{"compound": "Cd3Sc3As3Se2S", "space_group": "Cm", "method": "GW (G0W0@r2SCAN)", "computed band gap Eg [eV]": 2.34}
{"compound": "ZrCuGe", "space_group": "I4/mmm, tetragonal", "method": "HSE06", "computed band gap Eg [eV]": 0.00}
{"compound": "Li2TaBiO6", "space_group": "R3", "system": "+1% biaxial strain in the (0001) plane", "method": "HSE06", "computed band gap Eg [eV]": 3.02}
{"compound": "CuV2S4", "space_group": "Imm2, orthorhombic", "system": "at p = 10 GPa", "method": "HSE06", "computed band gap Eg [eV]": 0.00, "experiment": "CuV2S4 (spinel, Fd-3m) at ambient pressure: band gap 0 eV (a metal, no gap)"}